First-principles data

## SnSiGe2C (Cm)
r2SCAN-L results
density of states within about 0.4 eV of the Fermi level: 0.129 states/eV per atom

## WRuO4 (Cmmm), (100) surface, 10.2 Å film
r2SCAN results
density of states within about 0.2 eV of the Fermi level: 0.586 states/eV per atom